Calculated properties

| formula | symmetry | functional | remark | result | lab value |
|---|---|---|---|---|---|
| manganochromite (manganese(II) chromite) | - | r²SCAN | - | largest atomic moment 3.93 μB; magnetisation 0.16 T; lead of parallel spins over the best other order -45.3 meV per magnetic atom | saturation moment per atom 0.176 μB |
| CaVO3 | P4mm | r²SCAN+U+rVV10 | - | largest atomic moment 0.70 μB; magnetisation 0.00 T; lead of parallel spins over the best other order -61 meV per magnetic atom | - |
| ZrIrP | P-62m | r²SCAN | - | largest atomic moment 0.05 μB; magnetisation 0.02 T; size of the spin polarisation at Fermi level 25 %; lead of parallel spins over the best other order 0.0 meV per magnetic atom | - |
| K3NdIr2O9 | P-3m1 | r²SCAN | 4f moments left out | largest atomic moment 0.88 μB; magnetisation 0.00 T; lead of parallel spins over the best other order -208 meV per magnetic atom | - |